First-principles data

rev-vdW-DF2//r²SCAN+rVV10 predicts that Si2H6 on partially silylated alpha-cristobalite SiO2(101) with 2.4 OSiMe3 and 2.4 OH per nm² (adsorbed without dissociation, 0.61/nm²) (remark: not checked against measurements; one of several forms of this termination) has an adsorption energy (negative if bound) of -0.34 eV. vdW-DF2 predicts that SiH3(NiPr2) on Ir(111) with one fcc-hollow O per four surface Ir atoms in a (2×2) arrangement (adsorbed without dissociation, 0.98/nm²) (remark: not checked against measurements; at best metastable, as a reacted form is lower in r2SCAN+rVV10) has an adsorption energy (negative if bound) of -0.68 eV. rev-vdW-DF2//r²SCAN+rVV10 gives H2O adsorbed on Si(111), with one H on each top Si atom (coverage 0.87 per nm², intact) (remark: not checked against measurements) an adsorption energy (negative if bound) of -0.11 eV. r²SCAN+rVV10 predicts that MeSH adsorbed on bare α-Al2O3(0001) (adsorbed without dissociation, 0.73/nm²) (remark: not checked against measurements) has an adsorption energy (negative if bound) of -1.33 eV. RPBE//rev-vdW-DF2 predicts that Ir(acac)3 adsorbed on Al/Ir-terminated IrAl(110) (acac: acetylacetonate) (remark: the same calculation in rev-vdW-DF2 missed its lab check) has an adsorption energy (negative if bound) of 1.34 eV and a formation energy (against Ir(s), CH4(g), H2O(g) and H2(g)) of 21.55 eV. RPBE-D3//r²SCAN+rVV10 predicts that CH4 on aminated monoclinic HfO2(001) bearing 3.8 nm⁻² bridging NH2 and 3.8 nm⁻² bridging OH (adsorbed without dissociation, 0.95/nm²) (remark: not checked against measurements; the surface is metastable, as it has a lower form) has an adsorption energy (negative if bound) of -0.24 eV. rev-vdW-DF2//r²SCAN+rVV10 gives SiH4 adsorbed on bare Ge(111), with adatoms and rest atoms (2×2) (coverage 0.60 per nm², intact) (remark: the same calculation in r2SCAN+rVV10 missed its lab check) an adsorption energy (negative if bound) of -0.25 eV. optB88-vdW//rev-vdW-DF2 gives N2H4 adsorbed on the Mo(110) surface precovered with 7.1 × 10^14 NH/cm² (slab area 1.12 × 10⁻¹⁴ cm² per cell) (remark: the same calculation in rev-vdW-DF2 missed its lab check on clean surfaces; the layer has a lower arrangement that the search missed; the search may have missed a lower arrangement of the layer) an adsorption energy (negative if bound) of -1.05 eV and a change in adsorption energy from the clean surface (positive if weaker) of 0.67 eV. r²SCAN+rVV10//rev-vdW-DF2 predicts that CH2NH* on Ru(10-11) (remark: the same calculation in rev-vdW-DF2 missed its lab check) has an adsorption energy (negative if bound) of -2.70 eV and a formation energy (against CH4(g), NH3(g) and H2(g)) of -0.01 eV. RPBE//rev-vdW-DF2 predicts that AlClI2 adsorbed on RhAl(110) exposing both Al and Rh atoms (remark: the same calculation in rev-vdW-DF2 missed its lab check; a pose with a barely broken bond is lower; some starts fell apart, so it may be short-lived) has an adsorption energy (negative if bound) of -1.32 eV and a formation energy (against Al(s), HCl(g), HI(g) and H2(g)) of -4.06 eV. RPA@PBEsol//r²SCAN+rVV10 gives TiCl4 on anatase TiO2(101) with a fluorinated surface of 5.2 terminal F and 5.2 bridging F per nm² (adsorbed without dissociation, 0.86/nm²) (remark: not checked against measurements) an adsorption energy (negative if bound) of -0.33 eV. RPBE-D3//r²SCAN+rVV10 gives tricarbonyl(1,3-cyclohexadiene)ruthenium adsorbed on bare α-MoO3(010) (adsorbed without dissociation, 0.77/nm²) (remark: not checked against measurements; the gap nearly closes, so it's sensitive to the cell and method) an adsorption energy (negative if bound) of -0.48 eV. r²SCAN+rVV10 gives AlEt3 adsorbed on bare C54-TiSi2(001) (coverage 0.64 per nm², intact) (remark: not checked against measurements; the thin slab distorts; counts from the monomer, though the vapour can be largely dimers; the surface is metastable, as it has a lower form) an adsorption energy (negative if bound) of -2.25 eV. optB88-vdW//rev-vdW-DF2 gives Mo(C6H6)2 adsorbed on the Si-terminated (112) surface of tetragonal MoSi2 precovered with Si at 15.7 nm⁻² (slab area 1.65 × 10⁻¹⁴ cm² per cell) (remark: the same calculation in rev-vdW-DF2 missed its lab check on clean surfaces; the search may have missed a lower arrangement of the layer; the layer is metastable) an adsorption energy (negative if bound) of -1.28 eV and a change in adsorption energy from the clean surface (positive if weaker) of -0.10 eV. r²SCAN+rVV10//rev-vdW-DF2 gives CH4 adsorbed on the Rh(111) surface precovered with 6.0 × 10^14 CH3/cm² (slab area 1.01 × 10⁻¹⁴ cm² per cell) (remark: the same calculation in rev-vdW-DF2 missed its lab check on clean surfaces; the search may have missed a lower arrangement of the layer; the slab's lower magnetic state isn't used) an adsorption energy (negative if bound) of -0.21 eV and a change in adsorption energy from the clean surface (positive if weaker) of 0.00 eV. rev-vdW-DF2 gives N(CH3)3* on Pt(111) (remark: this method missed its lab check) an adsorption energy (negative if bound) of -1.42 eV and a formation energy (against CH4(g), NH3(g) and H2(g)) of 1.21 eV.